{"compound": "an isolated pair of neutral Mg and Ti atoms", "system": "lowest electronic state found, head-on collision, by centre-of-mass energy", "method": "scalar-relativistic Hartree-Fock", "remark": "not checked against measurements", "minimum internuclear distance at a collision energy of 3 eV [angstrom]": 2.079, "minimum internuclear distance at a collision energy of 10 eV [angstrom]": 1.560, "minimum internuclear distance at a collision energy of 30 eV [angstrom]": 1.218, "minimum internuclear distance at a collision energy of 100 eV [angstrom]": 0.914, "minimum internuclear distance at a collision energy of 300 eV [angstrom]": 0.631, "minimum internuclear distance at a collision energy of 1000 eV [angstrom]": 0.4202}
{"compound": "AlN(0001), with OH on three in four of the top Al atoms and H2O on the rest", "system": "surface O atom (bonded to 2 H and Al; donating an H bond to Cl, donating an H bond to O; level with the adsorbate-free surface's top heavy atom) beside reacted HfCl4 (split into Cl3Hf (on O) and Cl (with no bond to the surface)), coverage 1.00 per nm²", "method": "r²SCAN ΔSCF on r²SCAN+rVV10 geometries", "remark": "its lab check passed, but had no case like this; the slab has an unscreened polarization field; the surface is metastable, as it has a lower form; the slab's own field lowers the top's lines by roughly 0.55 eV against the substrate's; other products may be lower", "O 1s binding energy (referenced to the vacuum level of the adsorbate-free surface, calibrated to one measured line) [eV]": 537.70}